Electron carriers in NaCl3 (space group Pnma) was studied in r²SCAN+SOC, where its largest ratio of power factor to scattering time at 300 K equals 15 ×10¹⁰ W/(m K² s), its largest ratio of power factor to scattering time at 600 K equals 16 ×10¹⁰ W/(m K² s) and its largest ratio of power factor to scattering time at 900 K equals 14 ×10¹⁰ W/(m K² s).
Within r2SCAN, Zr4SiN2 (space group Cmcm) is found to have a root-mean-square displacement of Zr along one axis at 298 K of 0.060 Å, a root-mean-square displacement of Si along one axis at 298 K of 0.070 Å and a root-mean-square displacement of N along one axis at 298 K of 0.068 Å.
Electron carriers in Sr2ZnP2 (space group Cmc2_1) was studied in HSE06+SOC, where its thermopower at 300 K for a doping level of 1e+18 cm⁻³ equals -426 uV/K, its thermopower at 300 K for a doping level of 1e+19 cm⁻³ equals -236 uV/K, its thermopower at 300 K for a doping level of 1e+20 cm⁻³ equals -87 uV/K and its thermopower at 300 K for a doping level of 1e+21 cm⁻³ equals -36 uV/K.
kröhnkite-type Na2Mn(SO4)2·2H2O was studied in HSE06, where its electronic dielectric constant equals 2.39, its refr. index equals 1.55, its optical anisotropy Δn equals 0.025, its normal-incidence reflectance below the band gap equals 0.046 and its electronic polarizability equals 14.9 Å³ per formula unit. In the lab, Na2Mn(SO4)2·2H2O (P21/c) shows a refractive index of 1.531 (at 589 nm, least principal value).
Ba2InTiS5 (space group Cmc2_1) (evaluated at temperature T = 600 K) was studied in r²SCAN+rVV10, where its median mean free path Λ of thermal energy carriers equals 16 nm, its median heat-carrier speed equals 2.3 km/s and its median relaxation time of heat-carrying phonons equals 4.9 ps.
Within r2SCAN, Hf2ZrNi4Bi2Sb2 (space group I-42m) is found to have a phonon cut-off frequency ν_max of 247 cm-1, a highest zone-centre LO frequency of 247 cm-1, an average phonon wavenumber of 158 cm-1, a Debye temperature from the mean lattice vibrational frequency of 302 K, a largest phonon DOS gap of 0 cm-1 and a phonon zero-point energy EZP of 29.3 meV per atom.
Sr2Re6S11 (space group R-3c) was studied in r2SCAN, where its square root of the c-axis mean-square displacement (MSD) of Sr at 298 K equals 0.092 Å, its r.m.s. amplitude of thermal vibration of Sr transverse to the c-axis at T = 298 K equals 0.149 Å, its square root of the c-axis mean-square displacement (MSD) of Re at 298 K equals 0.063 Å, its r.m.s. amplitude of thermal vibration of Re transverse to the c-axis at T = 298 K equals 0.069 Å, its square root of the c-axis mean-square displacement (MSD) of S at 298 K equals 0.088 Å and its r.m.s. amplitude of thermal vibration of S transverse to the c-axis at T = 298 K equals 0.090 Å.
Within r²SCAN+SOC, TiMo2Se4S2 (space group P3m1) (remark: The undoped crystal's own electrons and holes change the coefficient by 10 μV/K or more up to 10²⁰ per cm³ at 300 K, up to 10²⁰ at 600 K and up to 10²¹ at 900 K, and the second set's often at heavier doping and lower temperature too. Those values, of which some even have their sign reversed, hang on the overlap, and on giving electrons and holes the same relaxation time. r2SCAN can close a real gap. HSE06 gives these bands a gap of 0.05 eV) is found to have a Seebeck coefficient Sa of the undoped material at 300 K of -40 uV/K, a Seebeck coefficient Sa of the undoped material at 600 K of -5 uV/K and a Seebeck coefficient Sa of the undoped material at 900 K of 26 uV/K.
Within HSE06+SOC, electron carriers in CuGaTeSe (space group Cc) is found to have a largest ratio of power factor to scattering time at 300 K of 5.4 ×10¹⁰ W/(m K² s), a largest ratio of power factor to scattering time at 600 K of 21 ×10¹⁰ W/(m K² s) and a largest ratio of power factor to scattering time at 900 K of 43 ×10¹⁰ W/(m K² s).
Within HSE06+SOC, electrons in AgC5O3NH4S (space group C2) is found to have a thermopower at 600 K for a doping level of 1e+18 cm⁻³ of -775 uV/K, a thermopower at 600 K for a doping level of 1e+19 cm⁻³ of -577 uV/K, a thermopower at 600 K for a doping level of 1e+20 cm⁻³ of -378 uV/K and a thermopower at 600 K for a doping level of 1e+21 cm⁻³ of -179 uV/K.
Electron carriers in DySBr (space group Pmmn) was studied in r²SCAN+SOC, where its thermopower at 900 K for a doping level of 1e+18 cm⁻³ equals -770 uV/K, its thermopower at 900 K for a doping level of 1e+19 cm⁻³ equals -572 uV/K, its thermopower at 900 K for a doping level of 1e+20 cm⁻³ equals -377 uV/K and its thermopower at 900 K for a doping level of 1e+21 cm⁻³ equals -194 uV/K.
Within HSE06+SOC, electron carriers in AuSbTe (space group C2/c) is found to have a largest ratio of power factor to scattering time at 300 K of 14 ×10¹⁰ W/(m K² s), a largest ratio of power factor to scattering time at 600 K of 41 ×10¹⁰ W/(m K² s) and a largest ratio of power factor to scattering time at 900 K of 67 ×10¹⁰ W/(m K² s).